Simulation summary

crystal & symmetry & case & functional & remark & result \\
\hline
CaGeNRh & P4/nmm, #129 & - & HISS & - & volume 16.4 Å³/atom \\
BaGeSi & P2/m, #10 & superlattice with a 1 + 1 repeat & MS2 & doubtful: it includes the strain energy of another functional's geometry & E$_{f}$ -0.43 eV per atom \\
Au$_{2}$CoCu$_{2}$In$_{2}$Ni & P-4m2, #115 & superlattice with a 1 + 1 repeat & mBEEF & not the ground state; doubtful: it includes the strain energy of another functional's geometry & E$_{f}$ -0.09 eV per atom \\
Pu2Ir3Rh3B4 & P6/mmm & 1 + 1 superlattice & DFT-PBEsol & - & electronic density of states near the Fermi level (within about 0.4 eV) 1.071 states/eV per atom; spin polarization P close to the Fermi level 74.12 %; G$_{H}$ 119.1 GPa; Hill-averaged Young's modulus 308.4 GPa; C$_{11}$ 390.4 GPa; C$_{12}$ 156.2 GPa \\
GeSSnTe & R3m, #160 & - & DFT-r2SCAN & doubtful & orientationally averaged effective hole mass (harmonic average) 0.307 m_0 \\
AsCaPRb$_{2}$Sr & Pmm2, #25 & superlattice with a 1 + 1 repeat & BEEF-vdW & - & orientationally averaged effective hole mass (harmonic average) 1.083 m_0; G$_{H}$ 9.55 GPa; Hill-averaged Young's modulus 24.69 GPa; max. Γ phonon freq. (computed cell) 214.8 cm^-1; VRH Poisson's ratio 0.293; longitudinal sound speed in the polycrystalline material 3.300 km/s \\
Ag$_{2}$LuTe$_{4}$Y & P-3m1, #164 & superlattice with a 1 + 1 repeat & DFT-HSE06 & - & volume 28.6 Å³/atom \\
Ni3Pd3Sn2 & Pmm2 & 1 + 1 superlattice & MACE-MPA-0 (machine-learned potential) & - & Debye temperature (elastic) 285.2 K \\
CoSe & - & sheet, two layers, parallel, Se over Se & DFT (LDA) & - & electronic density of states near the Fermi level (within about 0.2 eV) 0.979 states/eV per atom; interlayer binding energy of the bilayer 0.236 J m⁻² \\
Ga$_{4}$SSe$_{4}$Te & Imm2, #44 & superlattice with a 1 + 1 repeat & SevenNet-0 (machine-learned potential) & - & Debye temperature (elastic) 178.7 K \\
Hf$_{2}$HgN & P6$_{3}$/mmc, #194 & - & DFT-r2SCAN & - & volume 16.6 Å³/atom \\
TaNbRu2Co2Al2 & P-4m2 & 1 + 1 superlattice & LDA+SOC & - & electronic density of states near the Fermi level (within about 0.4 eV) 0.753 states/eV per atom; maximum local spin moment 0.568 μB; magnitude of the largest atomic orbital magnetic moment 0.023 μB \\